Calculated properties

PBE+D3(BJ) predicts that trigonal HfVSe4 (space group No. 164) (+1% equibiaxial strain in (0001)) has a total magnetic moment per atom of 0.18 μ_B/atom.

rSCAN gives orthorhombic NbAg (space group No. 51) a density of states within about 0.2 eV of the Fermi energy of 0.601 states/eV per atom and a mean Fermi velocity ⟨v_F⟩ of 4.643 10⁵ m/s.